Computed values

CaHF (F4̄3m)
functional: PBE
remark: doubtful: it includes the strain energy of another functional's geometry
formation energy: -2.22 eV atom⁻¹

Sc3In2N5 (I4/mmm)
functional: PBEsol
formation energy: -1.17 eV atom⁻¹

NiIr₂Si₆ (Immm)
functional: PBE
formation energy: -0.46 eV atom⁻¹

InTe (P63/mmc), sheet, 1 layer
functional: PET-OMAD-S (machine-learned potential)
remark: doubtful: it includes the strain energy of another functional's geometry
formation energy: -0.27 eV atom⁻¹